{"formula": "SiC", "sg": "F4̄3m, No. 216", "case": "cleavage fracture on (100) planes, interlayer spacing 1.09 Å at the cut, Si termination on one face and C on the other", "xc": "r2SCAN", "remark": "may depend on the slab's thickness", "largest atomic magnetic moment (rigidly separated, far apart) [μB]": 0.57}
{"formula": "Rh", "sg": "Fm3̄m, No. 225", "case": "(111) cleavage with Ca replacing Rh atoms at the fracture plane, Γ_Ca = 4.0 nm⁻² (1 per 4 primitive 2D cells), cell charge q = 0, cleaved between atomic planes spaced by 2.19 Å", "xc": "r2SCAN", "remark": "r2SCAN probably overstates the clean faces' magnetism", "largest atomic magnetic moment (at a rigid opening of 2.2 Å) [μB]": 0.43, "largest atomic magnetic moment (rigidly separated, far apart) [μB]": 0.45}
{"formula": "PtCoO₂", "sg": "R3̄m, No. 166", "case": "cleavage fracture on (0001) planes, delafossite-type, d = 2.00 Å between the separated layers, one surface O-terminated and the other Pt-terminated", "xc": "r2SCAN", "remark": "r2SCAN probably overstates the clean faces' magnetism", "largest atomic magnetic moment (at a rigid opening of 0.8 Å) [μB]": 0.28, "largest atomic magnetic moment (at a rigid opening of 1.05 Å) [μB]": 0.37, "largest atomic magnetic moment (at a rigid opening of 1.4 Å) [μB]": 0.56, "largest atomic magnetic moment (at a rigid opening of 1.9 Å) [μB]": 0.69, "largest atomic magnetic moment (at a rigid opening of 2.6 Å) [μB]": 0.72, "largest atomic magnetic moment (at a rigid opening of 3.6 Å) [μB]": 0.74}
{"formula": "Ta₂N", "sg": "P3̄m1, No. 164", "case": "freestanding nanowire (growth direction [101̄0], diameter 0.82 nm), 21 atoms/cell, cell formula Ta₁₄N₇", "xc": "PBEsol on rescaled r2SCAN geometries", "largest atomic magnetic moment [μB]": 0.14, "lowest atomic magnetic moment (negative if opposed to the largest) [μB]": -0.03, "net sum of the atomic magnetic moments (per 21-atom cell) [μB]": 0.31}
{"formula": "Ru₂Al₃", "sg": "I4/mmm, No. 139", "case": "freestanding nanowire (growth direction [110], diameter 0.44 nm), 5 atoms/cell, cell formula Al₃Ru₂", "xc": "RPBE on rescaled r2SCAN geometries", "remark": "functionals differ widely on its moments; its moments gain little, and may vanish with more k-points", "largest atomic magnetic moment [μB]": 0.26, "lowest atomic magnetic moment (negative if opposed to the largest) [μB]": -0.01, "net sum of the atomic magnetic moments (per 5-atom cell) [μB]": 0.44}
{"formula": "HfN", "sg": "Fm3̄m, No. 225", "case": "cleavage fracture on (111) planes, interlayer spacing 1.31 Å at the cut, N termination on one face and Hf on the other", "xc": "r2SCAN", "remark": "r2SCAN probably overstates the clean faces' magnetism", "largest atomic magnetic moment (at a rigid opening of 2.6 Å) [μB]": 0.45, "largest atomic magnetic moment (at a rigid opening of 3.6 Å) [μB]": 0.41, "largest atomic magnetic moment (rigidly separated, far apart) [μB]": 0.35}
{"formula": "TaP", "sg": "I4₁md, No. 109", "case": "freestanding 2.85 nm (001) film, asymmetric slab of 20 atomic layers, Ta-terminated top surface", "xc": "r2SCAN", "remark": "magnetic here, unlike the bulk, perhaps spuriously; functionals differ widely on its moments", "largest atomic magnetic moment [μB]": 0.64, "lowest atomic magnetic moment (negative if opposed to the largest) [μB]": -0.03, "net sum of the atomic magnetic moments (per 20-atom cell) [μB]": 0.65}
{"formula": "ScN", "sg": "Fm3̄m, No. 225", "case": "cleavage fracture on (211) planes, interlayer spacing 0.92 Å at the cut, mixed Sc/N termination on both faces", "xc": "r2SCAN", "largest atomic magnetic moment (at a rigid opening of 1.9 Å) [μB]": 0.30, "largest atomic magnetic moment (at a rigid opening of 2.6 Å) [μB]": 0.50, "largest atomic magnetic moment (at a rigid opening of 3.6 Å) [μB]": 0.58, "largest atomic magnetic moment (rigidly separated, far apart) [μB]": 0.76}